Calculated properties

Q: What does r2SCAN meta-GGA give for orthorhombic ordered Ta0.5Nb0.5RhPtZn (C222)?
A: The volumetric mass density is 13.97 g/cc, the mean NN distance is 2.733 angstrom, the lattice parameter along the a axis is 5.634 angstrom, the cell parameter along the b axis is 7.496 angstrom, the unit-cell parameter c is 5.632 angstrom and the mean Ta-site bond distance (CN = 12) is 2.761 angstrom.